Simulation summary

amorphous carbon-doped silicon oxide (SiCOH) with a methyl/Si molar ratio of one third (represented by Si₃₀C₁₀O₅₅H₃₀), one HCl molecule, at one cell's bottleneck, centred 1.48 Å from the nearest atom of the undisturbed glass, closest contact H to H 1.78 Å by r2SCAN on r2SCAN+rVV10 geometries (remark: not checked against measurements; the glass is a bond-switching model; the top is approximate, as no saddle converged) → permeation barrier (highest point on the lowest-barrier path through the glass, relative to the free gas) 0.17 eV, diffusion barrier (highest point on the lowest-barrier path through the glass, relative to the lowest-energy site) 0.42 eV